Simulation summary

crystal	space group	system	functional	remark	result	lab value
Ba2BiTaO6	Pmm2, #25	-	DFT (PBE)	-	average volume per atom 18.3 Å3/atom	-
ordered Sn0.4Si0.6C	Cm, #8	[010] axis strained uniaxially by +1.2%	DFT (PBE)	-	strain energy 1.745 meV per atom; uniaxial stress σ (positive in tension) 3.819 GPa	-
Co3InN	Pm-3m	spins ferromagnetic	DFT (PBEsol)	-	theoretical energy band gap 0.00 eV	-
Ta2Nb3N5	C2/m	at 2 GPa	r2SCAN meta-GGA	-	a 10.33 angstrom; b 3.077 angstrom; c-axis lattice parameter 7.861 angstrom; density 11.03 g/cm3; avg. NN distance r_NN 2.154 angstrom; distance from nitrogen to the closest atom in its first coordination shell 2.117 angstrom	-
L12 Ni3Ge	Pm-3m	at 8 GPa	DFT (PBEsol)	-	a 3.486 angstrom; density 9.748 g/cm3; avg. NN distance r_NN 2.465 angstrom; distance from nickel to the closest atom in its first coordination shell 2.465 angstrom; maximum distance from Ni to its first-shell neighbors 2.465 angstrom; volume change -3.339 %	Ni3Ge (ordered Cu3Au type, Pm-3m) at ambient pressure: a = 3.57 Å
Tl3NbSe4	I-43m, #217	biaxial ε_∥ = +2%, (110) plane	PW91	-	theoretical E_g (direct) 2.007 eV	-
ordered PtGe0.5Si0.5	Pmn21, #31	[010] axis strained uniaxially by +1.5%	PET-OMat-S (machine-learned potential)	-	average volume per atom 16.1 Å3/atom	-
Zr3Te2S	R32, #155	-	DFT (PBE)	-	frequency of the lowest Γ-point optical mode (negative values denote imaginary frequencies) 112.7 cm-1	-
BiVC2	P63mc, #186	biaxial ε_∥ = -1.2%, (0001) plane	SevenNet-0+D3(BJ) (machine-learned potential)	doubtful: it relaxed to a cell whose proportions differ from the given one's by over 8%	strain energy 2.064 meV per atom; ⟨σ_∥⟩ (tension positive) -1.918 GPa	-
CoAgAl2	P4/mmm	-	DFT (PBEsol)	-	a 2.855 angstrom; c-axis lattice parameter 6.684 angstrom; density 6.731 g/cm3; avg. NN distance r_NN 2.540 angstrom; distance from silver to the closest atom in its first coordination shell 2.808 angstrom; maximum distance from Ag to its first-shell neighbors 2.855 angstrom	-
NbSiAs	P4/nmm, #129	-	PET-OMAD-S (machine-learned potential)	without LO-TO splitting	ω_max(Γ) 410 cm-1	-
ceria (CeO2)	Fm-3m, #225	-	DFT (PBE)	-	static dielectric constant ε_0 31.4	static permittivity 26 (bulk)
LiIr6P4	P-6m2, #187	-	DFT (PBE)	-	theoretical energy band gap 0.00 eV	-
Ta3NbCN3	Cm, #8	-	PET-OMAD-S (machine-learned potential)	without LO-TO splitting	ω_max(Γ) 665 cm-1	-
Sr2CuS3	P-6, #174	-	DFT (PBE)	-	mean density of states in a window of roughly ±0.2 eV centred on E_F 0.650 states/eV per atom; spin polarisation near the Fermi level -39.53 %; max. atomic spin moment m_s 0.333 μB	-
WMoP2I2	P-6m2, #187	-	DFT-LDA	-	mean density of states in a window of roughly ±0.2 eV centred on E_F 0.664 states/eV per atom	-